First-principles data

[HSEsol] Tl₂CdO₂ in R3̄m: calculated band gap = 0.99 eV
[HSE06] Hf₂N₂Po in C2/c: calculated band gap = 1.46 eV
[HSE06] In₄GeTe₄ in I4̄3m: calculated band gap = 1.51 eV
[HSEsol] Cs₁₂Ag₆Bi₅AuCl₃₆ in C2/m: calculated band gap = 0.90 eV
[HSEsol] K₈Ba₈Nb₇AsS₃₂ in Pm: calculated band gap = 2.95 eV
[r²SCAN] CaLa2SnO6 in R-3: calculated band gap = 4.81 eV
[HSE06] InGa₂Se₃ in P3̄1m: calculated band gap = 1.08 eV
[G0W0 with spin-orbit coupling] Ag2PdCl4 in Pbca: calculated band gap = 2.68 eV